Simulation summary

scalar-relativistic Hartree-Fock run on isolated system of one neutral gallium atom and one neutral zirconium atom, lowest unrestricted SCF solution located (remark: unlike r2SCAN's) finished: net number of unpaired electrons at 1.8 Å = 5